Relaxed structures from a DFT study of Sc on Zr's site next to Ta on Zr's site in ZrO2 (P21/c)

They can include metastable forms, forms that only their symmetry keeps from distorting, and reference structures, such as a clean host or a free molecule. Many lattices were held, and may come from another functional. Learned potentials proposed many of the starting structures, and made any amorphous part.

A supercell with the defect (96 O, 1 Sc, 1 Ta and 46 Zr atoms, charge -1, net moment 1 μB), relaxed in HSE06:
144
Lattice="-4.2917 -10.4497 -5.2508 4.2917 -10.4497 5.2508 -11.1685 5.2249 5.2802" pbc="T T T"
Zr -3.393 -10.238 -3.744
O -4.95 -9.112 -2.739
O -4.497 -11.787 -2.484
O -4.494 -6.573 -2.498
O -2.614 -14.773 -1.832
O -2.61 -9.551 -1.834
O -7.769 -9.545 -1.826
O -2.619 -4.341 -1.831
Zr -6.061 -10.674 -1.513
Zr -6.051 -5.442 -1.522
Zr -3.807 -13.281 -1.091
Zr -8.968 -8.058 -1.087
Zr -3.81 -8.066 -1.098
O -2.097 -17.405 -0.803
O -7.265 -12.161 -0.773
O -2.089 -12.151 -0.778
O -2.097 -6.951 -0.787
O -12.408 -6.941 -0.773
O -7.255 -6.936 -0.784
O -0.223 -19.623 -0.109
O -5.372 -14.398 -0.118
O -0.23 -14.396 -0.129
O -10.531 -9.184 -0.107
O -5.381 -9.18 -0.114
O -0.207 -9.193 -0.096
O -10.53 -3.959 -0.105
O -5.378 -3.953 -0.114
O -0.227 -3.965 -0.125
O -4.93 -11.718 0.141
O -10.078 -6.497 0.142
O -4.923 -6.494 0.13
O -3.035 -13.947 0.799
O -8.201 -8.736 0.804
O -3.051 -8.739 0.798
O -13.344 -3.526 0.812
O -8.201 -3.511 0.806
O -3.046 -3.515 0.803
Zr -1.327 -18.084 1.092
Zr -6.5 -12.843 1.117
Zr -1.309 -12.805 1.108
Zr -11.653 -7.615 1.121
Zr -6.49 -7.615 1.11
Zr -1.335 -7.622 1.108
Zr -11.653 -2.391 1.12
Zr -6.491 -2.388 1.112
Zr -1.333 -2.371 1.084
Zr -4.228 -15.445 1.531
Zr 0.908 -15.449 1.523
Zr -9.403 -10.23 1.546
Zr -4.248 -10.228 1.544
Zr -9.398 -5.005 1.543
Zr -4.244 -4.998 1.53
Zr 0.908 -4.997 1.52
Zr -4.246 0.225 1.535
Ta 0.907 -10.21 1.564
O -2.526 -16.569 1.832
O -7.688 -6.122 1.843
O -2.535 -6.123 1.841
O -2.547 -11.354 1.857
O -7.692 -11.349 1.852
O -12.835 -6.124 1.866
O -7.695 -0.896 1.854
O -2.541 -0.897 1.853
O -5.804 -14.331 2.513
O -0.647 -14.315 2.501
O -10.967 -9.106 2.523
O -5.815 -9.105 2.515
O -0.695 -9.117 2.512
O -10.965 -3.883 2.533
O -5.809 -3.881 2.515
O -0.65 -3.88 2.506
O -5.812 1.345 2.517
O -5.353 -17.017 2.762
O -10.516 -11.786 2.776
O -5.365 -11.792 2.77
O -0.181 -11.767 2.75
O -10.507 -6.566 2.772
O -5.358 -6.569 2.759
O -0.208 -6.572 2.752
O -10.513 -1.344 2.775
O -5.364 -1.341 2.767
O -8.627 -14.775 3.437
O -3.474 -14.776 3.427
O -8.634 -9.554 3.431
O -3.487 -9.551 3.434
O 1.591 -9.585 3.37
O -8.627 -4.328 3.428
O -3.48 -4.326 3.427
O -8.642 0.902 3.439
Zr -6.924 -15.898 3.74
Zr -1.763 -10.665 3.732
Zr -6.922 -5.451 3.743
Zr -1.769 -5.443 3.732
Zr -6.94 -0.22 3.745
Zr -12.075 -10.672 3.756
Zr -6.932 -10.675 3.753
Zr -12.068 -5.442 3.759
Zr -12.073 -0.225 3.754
Zr 0.475 -8.067 4.144
Zr -9.853 -13.307 4.176
Zr -4.674 -13.283 4.167
Zr 0.513 -13.267 4.16
Zr -9.827 -8.055 4.178
Zr -4.685 -8.059 4.172
Zr -9.831 -2.843 4.176
Zr -4.681 -2.837 4.171
Zr -9.86 2.422 4.169
O -8.128 -12.165 4.485
O -2.969 -12.163 4.477
O 2.193 -12.18 4.474
O -8.105 -6.953 4.466
O -2.967 -6.937 4.47
O -8.127 -1.727 4.485
O -6.238 -9.188 5.147
O -1.096 -9.174 5.141
O -6.247 -3.957 5.143
O -10.944 -11.713 5.403
O -5.791 -11.724 5.398
O -0.638 -11.715 5.386
O -10.883 -6.485 5.409
O -5.786 -6.49 5.386
O -0.637 -6.484 5.383
O -10.94 -1.275 5.407
O -5.799 -1.276 5.399
O -10.905 3.925 5.432
O 1.243 -8.74 6.037
O -9.061 -8.757 6.058
O -3.911 -8.731 6.062
O -9.084 -3.544 6.067
O -3.913 -3.514 6.057
O -9.059 1.708 6.065
Zr -7.379 -7.58 6.394
Zr -2.2 -7.608 6.363
Zr -7.361 -2.401 6.385
Zr -5.117 -10.216 6.8
Zr -5.132 -5.011 6.811
O -8.555 -11.357 7.115
O -8.612 -6.138 7.073
O -3.397 -6.119 7.102
O -8.559 -0.907 7.114
O -6.685 -9.106 7.78
O -6.664 -3.86 7.769
O -6.219 -6.567 8.005
Sc -7.812 -5.438 8.967
